According to PW91, a two-dimensional crystal of germanium selenide (GeSe) has an electron affinity χ of 3.46 eV.